harmonic transition-state theory on r²SCAN+rVV10//rev-vdW-DF2 run on CH3CH(CH2)NC(CH3)O* dissociation to CH3CH(CH)NC(CH3)O* + H* at the (0001) surface of cobalt (remark: the same calculation in rev-vdW-DF2 missed its lab check on barriers) finished: log10 of the forward rate constant in s⁻¹ at 200 °C = 7.4, log10 of the forward rate constant in s⁻¹ at 300 °C = 8.4, log10 of the forward rate constant in s⁻¹ at 400 °C = 9.2, log10 of the reverse rate constant in s⁻¹ at 300 °C, per site at unit coverages = 7.0
r2SCAN run on amorphous In-Ga-Zn oxide (In:Ga:Zn = 2:1:1), O atom (bonded to 3 Ga and 1 Zn; to 2 Ga and 1 Zn without the defect; 2.69 Å from the defect) at an O vacancy holding two H (charge +2; as one H on metal and a hydroxyl; the missing O was bonded to 1 In, 1 Ga and 2 Zn; nearest metals In at 1.8 Å, Zn at 2.0 Å, Zn at 2.2 Å, Ga at 2.4 Å and Zn at 3.6 Å) (remark: not checked against measurements; a learned potential made the glass; without the cell's charged background, about 0.2 eV higher per unit of positive charge; with the core hole its sign may differ) finished: initial-state O 1s core-level shift (CLS) from the mean O binding energy in the defect-free film = 0.32 eV, initial-state O 1s core-level binding energy shift relative to the same atom in the defect-free structure = -0.26 eV
transition-state theory on optB88-vdW//r²SCAN+rVV10 (no better than guessing on published processes) run on bare Mo(110) versus amorphous SiO2 with 4.1 OH per nm², initial uptake of trimethylgallium after the inhibitor aniline (100 Pa; a layer with a one-molecule gap in each cell wherever it stays), precursor at 10 Pa (remark: r2SCAN+rVV10 missed its lab check on sticking probabilities; first steps on ideal surfaces, not a film's selectivity; one patch of a glass that a learned potential made; the limits are for a further step that takes 1 s or no time; the slab has a lower form; this approach missed its lab check on selectivity; uptake on Mo(110) may be too high) finished: lower bound on the uptake rate on Mo(110) relative to that on SiO2 at 350 °C, as log10 = 0.0, log10(uptake rate on Mo(110) / uptake rate on SiO2) at 350 °C, upper limit = 1.3
ωB97M-V//r²SCAN+rVV10 run on AlCl3 adsorbed on α-cristobalite SiO2(101) with 4.9 Si-CH3 per nm², coverage 0.61 per nm², intact (remark: not checked against measurements) finished: energy of adsorption from half an isolated Al2Cl6 molecule = -0.22 eV
PBE0-D3(BJ) run on gas-phase reaction ReI → Re + I (remark: a ground state's spin is unsure) finished: d_reactant(Re-I), leaving ligand = 2.688 Å, Wiberg-Mayer bond order to the leaving group (total) = 0.81, reciprocal of the compliance constant of the bond that breaks = 131 N/m, sum of Bader atomic charges over the leaving ligand in the reactant = -0.48 e, electronic dissociation energy to frozen fragments = 248 kJ/mol
r²SCAN with HSE06 band edges run on zincblende SiC, point defect Ti(C) (remark: a lower state may be missing; this method missed its lab check on levels) finished: zero-phonon line for hole capture in charge state +1 = 1.78 eV, reorganisation energy λ for hole capture by a centre of charge +1 = 0.21 eV, average phonon energy for hole capture in charge state +1 = 84 meV, Huang–Rhys factor (lower bound) for hole capture in the +1 charge state = 2.5, classical nonradiative hole-trapping barrier (defect charge +1 before capture) = 3.01 eV, photoluminescence linewidth at room temperature for recombination of a valence-band hole with the defect in charge state +1 = 0.32 eV
RPBE//rev-vdW-DF2 run on an adlayer of atomic Cl on Si-terminated C49-TiSi2(021) (axes a < c < b), 1.36 nm² cell (remark: not checked against measurements; the surface itself rearranges; at best metastable in rev-vdW-DF2; lies above a mixture of thinner and denser layers in rev-vdW-DF2; may be far too high, as forms that rebuild the surface were set aside) finished: average formation energy per adsorbate at a coverage of 11.8 nm⁻², relative to gas-phase Cl2 = -1.29 eV
HSE06 on r²SCAN geometries run on amorphous In-Ga-Zn-O (In:Ga:Zn = 2:2:1), In atom (bonded to 6 O; to 5 O without the defect; 2.89 Å from the defect) at interstitial H (charge -1; as a hydroxyl; nearest metals Zn at 2.3 Å, Ga at 2.4 Å, Ga at 2.4 Å, In at 2.8 Å and In at 2.9 Å) (remark: such values missed their lab check, which had only other elements; a learned potential made the glass; it may ionize in a larger cell; metals trap two of the electrons, and in HSE06 such forms are almost never as stable as charge +1) finished: ¹¹⁵In C_Q = -215 MHz
PBE0-D3(BJ)//ωB97X-D3(BJ) run on gas-phase dissociative electron attachment e⁻ + PH2(OMe) → PH(OMe) + H⁻ (remark: not checked against measurements) finished: 0 K thermochemical threshold energy = 2.58 eV
r²SCAN + Boltzmann transport with a constant mean free path run on B2 AuZn (Pm-3m), r2SCAN structure (remark: this method missed its lab check; the lattice has imaginary phonons at 295 K in one or more functionals) finished: apparent charge-carrier density from the modulus of the mean Hall constant at 295 K = 14.6 ×10²² cm⁻³, Hall-effect mobility at 295 K per nm of carrier mean free path = 0.516 cm²/(V s)
B2GP-PLYP-D3(BJ)//ωB97X-D3(BJ) run on the gas-phase ion-pair formation e⁻ + SnH2(vinyl) → SnH(vinyl)⁺ (rearranged) + H⁻ + e⁻ (remark: not checked against measurements) finished: 0 K thermochemical threshold energy = 7.82 eV
HSE06 run on m-ZrO2, point defect Sn(Zr), charge +1, spin 1/2, about C1 symmetry, nucleus: Sn with 7 O at 2.03 to 2.41 Å, part of the defect, 2.17 Å from the atom with the most spin (remark: the isotropic part lacks core polarization) finished: smallest-magnitude ¹¹⁹Sn A-tensor principal component = 128 MHz, A(¹¹⁹Sn) principal value (middle in magnitude) = 132 MHz, largest-magnitude principal value of the ¹¹⁹Sn hyperfine tensor = 146 MHz
ωB97X-D3(BJ) run on gaseous ZrCl3(OPh)⁺, doublet, cation of: trichloro(phenoxo)zirconium finished: Hirshfeld charge of the zirconium atom = 0.76 e, partial charge per Cl atom (Hirshfeld) = -0.10 e, Hirshfeld charge on the phenoxo ligand = 0.57 e, Hirshfeld spin population ρ_spin(Zr) = 0.02, Hirshfeld spin population ρ_spin of each Cl = 0.01, Hirshfeld spin population on the phenoxo ligand = 0.97
B2GP-PLYP-D3(BJ)//ωB97X-D3(BJ) run on gas-phase ion-pair formation e⁻ + BMe(AsH3) → B(AsH3)⁺ + CH3⁻ + e⁻ (remark: not checked against measurements; a ground state's spin is unsure) finished: 0 K thermochemical threshold energy = 10.49 eV
transition-state theory on optB88-vdW//r²SCAN+rVV10 run on clean Cu(111), butanethiol adsorbed, 0.88 nm² periodic slab model (remark: not checked against measurements) finished: Arrhenius activation energy for molecular desorption (250 °C) = 0.92 eV, decadic logarithm of the molecular desorption rate constant in s⁻¹ at 150 °C = 6.3, decadic logarithm of the molecular desorption rate constant in s⁻¹ at 250 °C = 8.4, decadic logarithm of the molecular desorption rate constant in s⁻¹ at 350 °C = 9.9, decadic logarithm of the molecular desorption rate constant in s⁻¹ at 450 °C = 10.8
ωB97M-V/C-PCM//B3LYP-D4 run on Si–H bond cleavage in the silicon cluster model SiH(SiH3)2-H by HF2⁻ in aqueous solution, plus 4 explicit H2O, etchant conc. 1 M, proceeding associatively (remark: this method missed its lab check) finished: relative Gibbs energy of the pre-reactive complex (25 °C, separated reactants as zero) = 36.5 kJ/mol, ΔG of TS1 for Si-F bond formation at 25 °C with respect to the separate reactants = 75.9 kJ/mol, Gibbs free energy of the intermediate (adduct) relative to the separated reactants at 25 °C = 62.2 kJ/mol, ΔG‡ of TS2 (Si–H scission with H transfer, 25 °C) measured from the separated reactants = 79.9 kJ/mol, free energy of the product complex with respect to the isolated reactants at 25 °C = -39.5 kJ/mol